Calculated properties

PBEsol gives a (101)-oriented surface of Fe₂B (iron boride) [I4/mcm, no. 140] (film 4.8 angstroms in thickness) a net magnetic moment of 1.4 μB/atom. LDA predicts that a sheet of MnP₂SnSeS₅ has a net magnetic moment of 0.5 μB/atom. WC predicts that intermetallic Ir₃Ni₂PtCu₃ [P31m, no. 157] has a net magnetic moment of 0.2 μB/atom. PW91 predicts that a (0001) film of Ag (thickness of about 14 Å, with substitution of the outermost Ag by Rh) (remark: doubtful) has a net magnetic moment of 0.2 μB/atom. rev-vdW-DF2 predicts that CdCl2-type CoCl2 [R-3m] has a net magnetic moment of 1.0 μB/atom. revPBE+U gives TiVO4 [Cm] a net magnetic moment of 0.2 μB/atom. PBEsol gives a (001) film of Fe (slab thickness of about 10 Å) a net magnetic moment of 2.5 μB/atom. PBEsol gives the (100) surface of Mn2CuSn [Ama2] (6.4 Å film) a net magnetic moment of 1.4 μB/atom. PBE gives a (110) film of intermetallic VFe (thickness of about 10 Å, with substitution of the outermost V by Al) a net magnetic moment of 0.2 μB/atom. RPBE gives Ti3InO6 [R3] a net magnetic moment of 0.3 μB/atom. PBEsol gives the (110) surface of FeCoNi [I4mm] (5.2 Å film) a net magnetic moment of 1.7 μB/atom. AM05 predicts that the (101) surface of SrCo2As2 [I4/mmm] (3.8 Å film) has a net magnetic moment of 0.4 μB/atom.